Q: What does GW (G₀W₀@r2SCAN) give for Cu2ZnSnS4 [Fmm2]?
A: The theoretical VBM–CBM gap is 0.56 eV.